Simulation summary

orthorhombic Ti2Mg3O7 (space group Cmc21) by DFT-r2SCAN => pressure shift rate of the highest-frequency vibrational mode 4.2 cm-1/GPa, Grueneisen coefficient of the highest-lying vibrational mode 0.91, bulk modulus 170 GPa